First-principles data

Task: estimate the PET-MAD-S 1.6 (machine-learned potential) result for a (001) slab of Sr2SiF8 in C2/m (8.7 Å thin film).
Answer: specific surface energy 0.61 J m-2